DFT results

Q: What does PBE+D3(BJ) give for ordered Hf0.5Zr0.5S1.5Se0.5 (P3m1) (under biaxial strain of +1.2% in the (0001) plane)?
A: The total energy per atom referenced to zero strain is 2.973 meV per atom and the average in-plane normal stress (+ tensile, − compressive) is 1.817 GPa.